Calculated properties

| compound | symmetry | theory | remark | bulk modulus K [GPa] |
|---|---|---|---|---|
| Sn<sub>2</sub>Pb<sub>3</sub>Se<sub>2</sub>Te<sub>3</sub> | C2/m, #12 | PBEsol | - | 49 |
| SnIrMnHf | F-43m, #216 | BLYP | - | 178 |
| BaCaMn4Sb4 | Pm | PET-OMat-S (machine-learned potential) | doubtful: it relaxed to a cell whose proportions differ from the given one's by over 8% | 40 |
| BiAlBa<sub>2</sub>O<sub>6</sub> | Fm-3m, #225 | SevenNet-0 (machine-learned potential) | - | 123 |